Calculated properties

HSE06 gives V2CSn in P6_3/mmc, hexagonal (using the V2CGe cell parameters) a density of states N(E) averaged over approximately E_F ± 0.2 eV of 0.436 states/eV per atom.